Calculated properties

At the r²SCAN level, a Cl interstitial defect in tantalum metal (Im-3m) (most stable site, Cl next to 6 Ta) shows a d$_{min}$(Cl-Ta) of 2.23 Å and a distance from Cl to the nearest ideal Ta lattice site of 1.65 Å.